Simulation summary

crystal & case & theory & remark & complement of the specularity parameter, 1 - p (0 for specular scattering) & resistivity size-effect coefficient per surface, Δρ × t, thick-film limit, average over current directions [μΩ cm nm] & surface-scattering contribution to the resistivity–thickness product per surface, thick-film limit, current along [001] [μΩ cm nm] & surface-scattering contribution to the resistivity–thickness product per surface, thick-film limit, current along [1$\bar{1}$0] [μΩ cm nm] \\
\hline
bcc W(110) under a thin melt-quenched TiN layer & layer of 44 atoms per nm², mean of 2 samples, 114 Å² surface cell & PBEsol with spin–orbit coupling + Boltzmann transport & the same calculation in r2SCAN missed its lab check; a learned potential made the layer; so thin a layer can crystallize, which makes the result depend on the cell & 0.689 & 10.86 & 12.80 & 8.92 \\